{"formula": "orthorhombic Ca-Ag-Ga compound CaAgGa₂", "sg": "Cmcm", "xc": "DFT (r2SCAN)", "plasma frequency ω_p [eV]": 4.67, "root-mean-square Fermi velocity [×10⁵ m/s]": 7.62, "ρ_0λ product [×10⁻¹⁶ Ω m²]": 18.1, "minimum plasma frequency [eV]": 4.46, "maximum plasma energy ħω_p [eV]": 4.87, "resistivity scaling figure of merit ρλ for the best axis [×10⁻¹⁶ Ω m²]": 16.8}
{"formula": "orthorhombic V-W-Mo compound V₅WMo₂", "sg": "Pbam", "xc": "DFT (r2SCAN)", "plasma frequency ω_p [eV]": 4.06, "root-mean-square Fermi velocity [×10⁵ m/s]": 3.41, "ρ_0λ product [×10⁻¹⁶ Ω m²]": 11.1, "minimum plasma frequency [eV]": 3.79, "maximum plasma energy ħω_p [eV]": 4.47, "resistivity scaling figure of merit ρλ for the best axis [×10⁻¹⁶ Ω m²]": 9.70}
{"formula": "monoclinic palladium platinum germanide (Pd₃PtGe₄)", "sg": "Pm", "xc": "DFT (r2SCAN)", "plasma frequency ω_p [eV]": 4.86, "root-mean-square Fermi velocity [×10⁵ m/s]": 7.58, "ρ_0λ product [×10⁻¹⁶ Ω m²]": 16.5, "minimum plasma frequency [eV]": 4.32, "maximum plasma energy ħω_p [eV]": 5.11, "resistivity scaling figure of merit ρλ for the best axis [×10⁻¹⁶ Ω m²]": 14.5}
{"formula": "tetragonal Ba-Zn-Sn compound BaZnSn₃", "sg": "I4mm", "xc": "DFT (r2SCAN)", "plasma frequency ω_p [eV]": 5.74, "root-mean-square Fermi velocity [×10⁵ m/s]": 10.5, "ρ_0λ product [×10⁻¹⁶ Ω m²]": 16.8, "minimum plasma frequency [eV]": 2.10, "maximum plasma energy ħω_p [eV]": 6.88, "resistivity scaling figure of merit ρλ for the best axis [×10⁻¹⁶ Ω m²]": 12.0}
{"formula": "hexagonal Hf-Nb-Ni compound HfNbNi₆", "sg": "P6̄m2", "xc": "DFT (r2SCAN)", "plasma frequency ω_p [eV]": 2.93, "root-mean-square Fermi velocity [×10⁵ m/s]": 2.85, "ρ_0λ product [×10⁻¹⁶ Ω m²]": 19.0, "minimum plasma frequency [eV]": 2.61, "maximum plasma energy ħω_p [eV]": 3.47, "resistivity scaling figure of merit ρλ for the best axis [×10⁻¹⁶ Ω m²]": 11.3}
{"formula": "orthorhombic calcium rhodium germanide (CaRhGe₂)", "sg": "Cmcm", "xc": "DFT (r2SCAN)", "plasma frequency ω_p [eV]": 4.65, "root-mean-square Fermi velocity [×10⁵ m/s]": 6.22, "ρ_0λ product [×10⁻¹⁶ Ω m²]": 14.9, "minimum plasma frequency [eV]": 3.73, "maximum plasma energy ħω_p [eV]": 5.63, "resistivity scaling figure of merit ρλ for the best axis [×10⁻¹⁶ Ω m²]": 11.0}
{"formula": "monoclinic strontium palladium phosphide (Sr₃Pd₂P₄)", "sg": "C2/m", "xc": "DFT (r2SCAN)", "plasma frequency ω_p [eV]": 3.17, "root-mean-square Fermi velocity [×10⁵ m/s]": 4.82, "ρ_0λ product [×10⁻¹⁶ Ω m²]": 27.7, "minimum plasma frequency [eV]": 1.49, "maximum plasma energy ħω_p [eV]": 4.49, "resistivity scaling figure of merit ρλ for the best axis [×10⁻¹⁶ Ω m²]": 16.5}
{"formula": "orthorhombic manganese aluminum boride (Mn₅Al₂B₂)", "sg": "Cmce", "xc": "DFT (r2SCAN)", "plasma frequency ω_p [eV]": 1.86, "root-mean-square Fermi velocity [×10⁵ m/s]": 2.02, "ρ_0λ product [×10⁻¹⁶ Ω m²]": 30.9, "minimum plasma frequency [eV]": 1.35, "maximum plasma energy ħω_p [eV]": 2.14, "resistivity scaling figure of merit ρλ for the best axis [×10⁻¹⁶ Ω m²]": 25.1}
{"formula": "cubic Ta-Nb-Pd compound TaNb₆Pd", "sg": "Pm3̄", "xc": "DFT (r2SCAN)", "plasma frequency ω_p [eV]": 3.37, "root-mean-square Fermi velocity [×10⁵ m/s]": 2.24, "ρ_0λ product [×10⁻¹⁶ Ω m²]": 11.1}
{"formula": "tetragonal tantalum gallium germanide (Ta₄GaGe)", "sg": "P4/mcc", "xc": "DFT (r2SCAN)", "plasma frequency ω_p [eV]": 3.42, "root-mean-square Fermi velocity [×10⁵ m/s]": 3.96, "ρ_0λ product [×10⁻¹⁶ Ω m²]": 17.4, "minimum plasma frequency [eV]": 2.23, "maximum plasma energy ħω_p [eV]": 5.01, "resistivity scaling figure of merit ρλ for the best axis [×10⁻¹⁶ Ω m²]": 8.51}
{"formula": "tetragonal Nb-Pd-Au compound NbPd₁₂Au₃", "sg": "P4/mmm", "xc": "DFT (r2SCAN)", "plasma frequency ω_p [eV]": 3.79, "root-mean-square Fermi velocity [×10⁵ m/s]": 3.35, "ρ_0λ product [×10⁻¹⁶ Ω m²]": 14.3, "minimum plasma frequency [eV]": 3.11, "maximum plasma energy ħω_p [eV]": 4.08, "resistivity scaling figure of merit ρλ for the best axis [×10⁻¹⁶ Ω m²]": 12.5}
{"formula": "monoclinic Ti-Ru-Pt compound TiRuPt", "sg": "Cm", "xc": "DFT (r2SCAN)", "plasma frequency ω_p [eV]": 4.08, "root-mean-square Fermi velocity [×10⁵ m/s]": 4.04, "ρ_0λ product [×10⁻¹⁶ Ω m²]": 12.8, "minimum plasma frequency [eV]": 3.10, "maximum plasma energy ħω_p [eV]": 4.67, "resistivity scaling figure of merit ρλ for the best axis [×10⁻¹⁶ Ω m²]": 9.95}
{"formula": "orthorhombic yttrium platinum nitride (Y₃PtN)", "sg": "Cmcm", "xc": "DFT (r2SCAN)", "plasma frequency ω_p [eV]": 2.42, "root-mean-square Fermi velocity [×10⁵ m/s]": 2.91, "ρ_0λ product [×10⁻¹⁶ Ω m²]": 27.5, "minimum plasma frequency [eV]": 1.48, "maximum plasma energy ħω_p [eV]": 3.15, "resistivity scaling figure of merit ρλ for the best axis [×10⁻¹⁶ Ω m²]": 17.8}
{"formula": "tetragonal La-In-Bi compound LaIn₂Bi", "sg": "P4/mmm", "xc": "r2SCAN+rVV10", "plasma frequency ω_p [eV]": 6.20, "root-mean-square Fermi velocity [×10⁵ m/s]": 9.29, "ρ_0λ product [×10⁻¹⁶ Ω m²]": 12.6, "minimum plasma frequency [eV]": 5.94, "maximum plasma energy ħω_p [eV]": 6.69, "resistivity scaling figure of merit ρλ for the best axis [×10⁻¹⁶ Ω m²]": 11.2}
{"formula": "orthorhombic Mg-In-Sn compound MgIn₂Sn₃", "sg": "Cmmm", "xc": "DFT (r2SCAN)", "plasma frequency ω_p [eV]": 7.25, "root-mean-square Fermi velocity [×10⁵ m/s]": 11.0, "ρ_0λ product [×10⁻¹⁶ Ω m²]": 10.8, "minimum plasma frequency [eV]": 5.90, "maximum plasma energy ħω_p [eV]": 8.29, "resistivity scaling figure of merit ρλ for the best axis [×10⁻¹⁶ Ω m²]": 8.69}
{"formula": "YGa2Sn", "sg": "P4/mmm", "xc": "DFT (r2SCAN)", "plasma frequency ω_p [eV]": 7.05, "root-mean-square Fermi velocity [×10⁵ m/s]": 9.49, "ρ_0λ product [×10⁻¹⁶ Ω m²]": 10.4, "minimum plasma frequency [eV]": 6.70, "maximum plasma energy ħω_p [eV]": 7.22, "resistivity scaling figure of merit ρλ for the best axis [×10⁻¹⁶ Ω m²]": 10.0}